Compound & Space group & Method & Average DOS within approximately ±0.2 eV of the Fermi level [states/eV per atom] \\
\hline
Bi2RhIrBa2F2 & #115 & r2SCAN & 0.546 \\
ScHfPt4Si2 & Amm2 & HSE06 & 0.227 \\